We ran MACE-MPA-0 (machine-learned potential) on ordered Sc0.2Ga0.8N in No. 119 and found that its atomic volume is 12.2 Å^3/atom.
When Ti2Ru3P2 in No. 160 is calculated with DFT (PBEsol), the atomic volume is 13.9 Å^3/atom.